Computed values

At the HSE06-D3(BJ)//r2SCAN+rVV10 level, the reaction SiH2Cl2(g) → SiHCl2* + H* (dissociative adsorption; SiHCl2 goes to the Si adatom and H to the Si rest atom) at an adatom and the nearest rest atom (bare Si and bare Si) on clean Si(111)-2x2, adatom model (1.54 nm² surface cell) (remark: r2SCAN+rVV10 missed its lab check on barriers) shows an activation energy from the adsorbed state of 0.64 eV, a saddle-point energy relative to the separated reactants of 0.10 eV, a reverse activation energy of 2.23 eV and an Ea,overall (largest energy increase from any state to a later one) of 0.64 eV. At the ωB97M-V//ωB97X-D3(BJ) level, gaseous MoOCl2(SMe2) (name: dichloro(dimethyl sulfide)oxomolybdenum) (remark: not checked against measurements; a ground state's spin is unsure) shows an EA_ad of 1.61 eV. According to RPBE//rev-vdW-DF2, the reaction NH2* → NH* + H* on Ir(111) (remark: not checked against measurements) has a ΔE of reaction with adsorbates at infinite separation of -0.15 eV. At the rev-vdW-DF2 level, the reaction Ni(tmeda)(CH3)Cl* + H* → Ni(tmeda)Cl* + CH4* on Al/Ni-terminated NiAl(110) (tmeda: tetramethylethylenediamine) (remark: this method missed its lab check; a bond is so stretched that an adsorbate may be little more than its pieces; a lower minimum lies just before the saddle; the top lies below the separated reactants or products) shows a barrier height from the separately adsorbed reactants of -0.11 eV. According to PBE0-D3(BJ) on r2SCAN+rVV10 geometries, the reaction Al-N + H2O → Al-OH + H-N of one molecule with one Al-N bond in Al3O3N glass (single site chosen for low TS energy, bond length: 1.87 Å, attacked Al coordination: 2 O + 2 N, leaving N coordination: 4 Al, angles to the bond at that N: 82°, 110°, 156°) (remark: barely checked against measurements; a learned potential made the glass; probably about 0.2 eV too low, to judge by coupled cluster on molecules; the search is unsure in glasses with a metal) has a TS energy (relative to the isolated molecule and bare glass) of 0.36 eV. According to HSE06 on r2SCAN geometries, an O atom (bonded to 3 In and 1 Ga; 3.19 Å from the defect) at interstitial H (charge +1; as a hydroxyl; nearest metals Zn at 2.3 Å, Zn at 2.3 Å, Zn at 2.5 Å, In at 2.6 Å and Ga at 2.9 Å) in InGaZnO4 in the amorphous phase (remark: such values missed their lab check; a learned potential made the glass) has a ¹⁷O C_Q of 2.11 MHz. According to HSE06 on r2SCAN+rVV10 geometries, gadolinium-doped Hf0.5Zr0.5O2 in the polar Pca2_1 phase, Gd on 6.25% of cation sites with compensating V_O on 1.56% of O sites ((001) thin film, in-plane biaxial strain +1%, one Hf15Zr15Gd2O63 quasirandom supercell, homogeneous ferroelectric switching along the Pbcm path in which O²⁻ penetrates the cation planes) (remark: not checked against measurements) has a ferroelectric switching energy barrier of 179.6 meV per formula unit. At the HSE06 on r2SCAN+rVV10 geometries level, the 2-cation-layer free-standing (0001) slab of hexagonal wurtzite AlN (P63mc) (2×2 lateral supercell (A = 33 Å²), F⁻ anions added on the positive polar face and H⁺ cations on the negative one, 3 per face) (remark: not checked against measurements; sensitive to the arrangement of H) shows an E_vac(P+ face) − E_vac(P− face) of 4.57 eV. According to harmonic transition-state theory on RPBE//rev-vdW-DF2, TiI4* ⟶ TiI3* + I* at the Al-terminated (110) facet of γ-phase TiAl (remark: may include the slab's own magnetism; DFT didn't follow the whole path) has a common logarithm of the rate constant of the back reaction in s⁻¹ per site, at 300 °C and unit coverages of 0.7 and a log10 of the reactive sticking coefficient at 300 °C of -5.8. According to rev-vdW-DF2, the surface reaction CH2CHCHCH2(ads) + O(ads) → CH2CHCCH2(ads) + OH(ads) on Rh(211) (remark: not checked against measurements) has a ΔE of reaction with adsorbates at infinite separation of 0.36 eV. According to PBE0-D3(BJ), gaseous In(NEtMe) has an In-L bond length (L bound through N) of 2.100 angstrom, an intrinsic atomic orbital charge on the central In of 0.37 e and a net Bader charge on the In center of 0.59 e. At the r2SCAN ΔSCF on r2SCAN+rVV10 geometries level, a surface Ti atom (bonded to 8 Si, and to F of the adsorbate; level with the adsorbate-free surface's top heavy atom) beside intact adsorbed CHF3 on pristine (001) facet of C54-type TiSi2 (coverage = 0.64/nm2) (remark: its lab check passed, but had no case like this; the thin slab distorts; the surface is metastable, as it has a lower form; its calibration, in a metal, may not carry over) shows a Ti 2p3/2 binding energy (referenced to the Fermi level, calibrated to one measured line) of 453.91 eV.